Simulation summary

At the RPBE level, F GB diffusion in fcc Ir (along the Σ3(111)[1-10] STGB) (remark: the same calculation in r2SCAN missed its lab check) shows an energy of substitutional F relative to the lowest-energy F configuration there of 0.00 eV, a relative stability of the F_Ir–V_Ir pair (energy above the most stable F state there) of 0.15 eV and an energy of the F interstitial relative to the lowest-energy F configuration there of 2.49 eV.